Calculations on a stepped Nb(110) surface with a single Co adatom at a close-packed step with DFT (PBEsol) (remark: functionals disagree on its spin) yield a distance to the nearest Nb atom (at the step's foot) of 2.29 Å, a Bader charge (at the step's foot) of -0.72 e and a magnitude of its Hirshfeld spin moment (at the step's foot) of 0.00 μB.

With ωB97M-V/SMD//B3LYP-D4, we obtain for the aqueous cleavage of the Ga-O bond of Ga(OH)2(H2O)-OZn(OH)(H2O)2 (a cluster model of an oxide of In, Ga, Zn or Sn, such as IGZO or ITO) by acid hydrolysis with H3O⁺ (3 additional explicit water molecules, 1 M etchant, hydrolysis) (remark: this method missed its lab check; the metal has fewer neighbors than in many solids, so may react far more easily than its film; the metal may hold too few waters; ωB97M-V's barriers on metals are below measured ones; forms with a further bridge, which can be much lower, were left out) a log10 of the Eyring rate per bond in s⁻¹ (25 °C, 1 mol/L of etchant) of 1.1.